Simulation summary

r2SCAN+rVV10 predicts that ZrSiSe (I4/mmm) has an E_form of -1.13 eV/atom.